Simulation summary

| Compound | Case | Theory | Remark | Result |
|---|---|---|---|---|
| β-Si3N4(0001) functionalized with 6.0 NH2 and 6.0 NH per square nanometer | reaction N-SiH2(NHtBu)* + NH2 → N-SiH(NHtBu)* + NH3 (hydrogen abstraction by a radical; following N-H* + SiH2(NHtBu)2 → N-SiH2(NHtBu)* + tBuNH2; the grafted Si is bonded to one NH of the surface), 1.50 nm² cell | transition-state theory on HSE06-D3(BJ)//r²SCAN+rVV10 | not checked against measurements | common logarithm of the rate coefficient in s⁻¹ for reaction from the adsorbed state at T = 300 °C 11.6; common logarithm of the rate coefficient in s⁻¹ for reaction from the adsorbed state at T = 400 °C 11.7 |
| OH-functionalized amorphous SiO2 (4.1 groups/nm²) | reaction O-H* + O-Nb(OEt)4* → (O)2Nb(OEt)3* + EtOH (later ligand exchange; following O-H* + Nb(OEt)5 → O-Nb(OEt)4* + EtOH; the grafted Nb is bonded to one O and one OH of the surface), 1.45 nm² cell | transition-state theory on HSE06-D3(BJ)//r²SCAN+rVV10 | r2SCAN+rVV10 missed its lab check on barriers; one patch of a glass that a learned potential made; the products lie above the transition state | log10 of the first-order rate constant for barrier crossing in 1/s at 100 °C 8.9; log10 of the first-order rate constant for barrier crossing in 1/s at 200 °C 9.6; log10 of the first-order rate constant for barrier crossing in 1/s at 300 °C 10.1; log10 of the first-order rate constant for barrier crossing in 1/s at 400 °C 10.4 |
| H/Ge(110) surface, H-covered everywhere but the reaction site | reaction GeCl2(g) → GeCl2* (addition to dangling bonds; the Ge atom bridges the two sites) at two bonded surface atoms (bare Ge and bare Ge), 1.36 nm² cell | transition-state theory on HSE06-D3(BJ)//r²SCAN+rVV10 | r2SCAN+rVV10 missed its lab check on barriers; a barrierless path may exist; a lower path may exist | log10 of the rate coefficient in s⁻¹ for crossing the barrier out of the adsorbed state at 300 °C 10.6; log10 of the rate coefficient in s⁻¹ for crossing the barrier out of the adsorbed state at 400 °C 10.9; log10 of the rate coefficient in s⁻¹ for crossing the barrier out of the adsorbed state at 500 °C 11.1 |
| Si(111), with one OH on each top Si atom | etch step (*Si)3Si(OH) + HF(g) + H2O(g) → (*Si)3SiF + H2O(g) + H2O(g) (HF replacing OH, with H2O as the proton's relay), 1.15 nm² cell | transition-state theory on HSE06-D3(BJ)//r²SCAN+rVV10 with a ωB97M-V cluster correction | r2SCAN+rVV10 missed its lab check on barriers; a higher saddle may lie on the way; the products lie above the transition state | common logarithm of the rate coefficient in s⁻¹ for crossing the barrier from the adsorbed state at 25 °C -3.2; common logarithm of the rate coefficient in s⁻¹ for crossing the barrier from the adsorbed state at 250 °C 3.6; common logarithm of the rate coefficient in s⁻¹ for crossing the barrier from the adsorbed state at 600 °C 7.3 |